DFT results

| crystal | case | method | remark | surface energy (mean of both faces, relative to the equally strained crystal) [J/m²] | energy relative to the bulk monoclinic (P21/c) phase without strain [meV per cation] | energy of the equally strained crystal that it was cut from relative to the bulk monoclinic (P21/c) phase without strain [meV per cation] | magnitude of the difference between its faces' vacuum levels [eV] |
|---|---|---|---|---|---|---|---|
| a free-standing (110) film of 8 cation layers cut from polar orthorhombic (Pca21) HfO2 | polar axis c, at -1.5% biaxial strain, bare | PBEsol on r2SCAN+rVV10 geometries | not checked against measurements | 1.76 | 569.0 | 82.0 | 0.01 |